Formula	Space group	Theory	Result
TiBr₂Cl₂	C2, no. 5	r2SCAN+D3(BJ)	average Cl nearest-neighbor distance 2.279 Å; average Br nearest-neighbor distance 2.421 Å
SnCs₂BrCl₂I₃	Cm, no. 8	GGA-PBE	average Cl nearest-neighbor distance 2.497 Å; average Br nearest-neighbor distance 2.680 Å
zirconium chloride	P2/c, no. 13	PBE+D3(BJ)	average Cl nearest-neighbor distance 2.413 Å